[PBEsol] ScInN2 [R-3m], -1.5% uniaxial strain along [0001]: theoretical minimum direct band gap = 2.479 eV
[PBEsol] TiO2 [Pnma], +3% equibiaxial strain in (010): theoretical minimum direct band gap = 3.176 eV [lab value: unstrained TiO2 (anatase, I41/amd): smallest direct gap = 3.5 eV]
[PBE] Ti3SiO8 [C2/m], +2% biaxial strain parallel to (001), zero out-of-plane strain: theoretical minimum direct band gap = 1.444 eV
[PBE] KRbAl2Ge2O8 [P3], +3% biaxial strain in the (0001) plane, other dimensions held: theoretical minimum direct band gap = 3.478 eV
[HSE06@PBE] SnSiO4 [Cmmm], at 6 GPa: theoretical minimum direct band gap = 4.428 eV
[LDA] Mo2S2SeTe [P3m1]: theoretical minimum direct band gap = 1.084 eV
[GW (G0W0@PBE)] wurtzite AlSb [P6_3mc], [1-100]–[0001] shear strain: +1.5%: theoretical minimum direct band gap = 1.618 eV [lab value: unstrained AlSb (F-43m): smallest direct gap = 2.22 eV (300 K, optical)]
[HSE06] NaLaTi2O6 [Imm2]: theoretical minimum direct band gap = 3.523 eV